First-principles data

detailed balance with unit sticking on rev-vdW-DF2 run on AlF3 on the mixed aluminum/ruthenium-terminated RuAl (110) surface (remark: this method missed its lab check on binding energies) finished: log10 of the desorption rate constant in s⁻¹ (200 °C) = -0.6, log10 of the desorption rate constant in s⁻¹ (300 °C) = 2.3, log10 of the desorption rate constant in s⁻¹ (400 °C) = 4.3